First-principles data

When a single zinc atom on the (100) face of copper is calculated with transition-state theory on RPBE with r2SCAN+rVV10's prefactor (remark: the same calculation in r2SCAN+rVV10 missed its lab check on barriers; the prefactor is assumed, and may be tenfold off), the rate per path of exchange with a surface atom (25 °C) is 0.44 s⁻¹, the rate per path of exchange with a surface atom (100 °C) is 170 s⁻¹, the rate per path of exchange with a surface atom (250 °C) is 160000 s⁻¹ and the rate per path of exchange with a surface atom (400 °C) is 7e+06 s⁻¹.